First-principles data

At the r2SCAN level, Te-doped β-Ga2O3 (C2/m, 4.17% of Ga sites substituted, 1.6×10²¹ cm⁻³) (dopants: neutral and periodic, site neighbors: 6 O, lattice: undoped r2SCAN, site symmetry: m, SOC: off) (remark: not checked against measurements; another form is close in energy, and other methods may prefer it) shows a mean energy of the second-lowest minority-spin Te p level in the conduction band (above the valence band edge) of 5.79 eV, a bottom of the second-lowest minority-spin Te p level in the conduction band (above the valence band edge) of 5.34 eV, a top of the second-lowest minority-spin Te p level in the conduction band (above the valence band edge) of 6.35 eV, a filling of the second-lowest minority-spin Te p level in the conduction band of 0.0 % and a share on Te of the second-lowest minority-spin Te p level in the conduction band of 34 %.